DFT results

Formula; Symmetry; System; Method; Result
Pd; R3̄m; -; hybrid DFT (HSE06); "near-Fermi-level density of states (DOS, window half-width ≈ 0.2 eV) 1.739 states/eV per atom; ⟨vF⟩ 2.940 10⁵ m/s"
Ba₂Bi₂O₂Se₃; C2/m; Sn_Bi defect, 1 out of 6; DFT (r2SCAN); "net spin magnetisation per cell 1 μB; maximum local spin moment 0.110 μB"
W₂Pt₃Pd intermetallic; Pmm2; (110) face, 6.8 Å thick film; DFT (r2SCAN); "mean distance to the closest neighbouring atom 2.670 Å; extent of the slab's atomic coordinates along the surface normal 4.630 Å; closest atom–atom distance 2.613 Å"
CsC₂O₂; C2/m; -; WC; "calculated largest eigenvalue gap in the neighborhood of the Fermi level 2.751 eV; calculated HOMO-LUMO energy gap ΔEHL 2.751 eV"